DFT results

K2CdZn2O4 [C2/m] by r²SCAN -> average electron effective mass 0.37 m_e
In2MgTe4 [R-3m] by r2SCAN+rVV10 -> average electron effective mass 0.12 m_e
Tl3BiS3 [P21/m] by r2SCAN+rVV10 -> average electron effective mass 0.38 m_e
C12H13BF2O4 [P-1] by r2SCAN+rVV10 -> average electron effective mass 19.00 m_e
KSb2PO12S2 [P-1] by r²SCAN -> average electron effective mass 1.70 m_e
C10H10ClNO4 [P2_1/m] by r2SCAN+rVV10 -> average electron effective mass 7.40 m_e
MoSc5N6 [C2/m] by HSE -> average electron effective mass 0.34 m_e
14H-SiC [P3m1] by r²SCAN -> average electron effective mass 0.50 m_e; vs lab value: SiC (6H, P63mc): electron mass 0.61 m_e
Li2PbTiCl8 [P-1] by r2SCAN+rVV10 -> average electron effective mass 2.20 m_e
PdK2At4 [P4/mmm] by r2SCAN+rVV10 -> average electron effective mass 0.46 m_e
Ce5Li5Si4N12 [P-4b2] by r²SCAN -> average electron effective mass 5.10 m_e
PaHoBa2Sb4 [P2/m] by r2SCAN+rVV10 -> average electron effective mass 0.40 m_e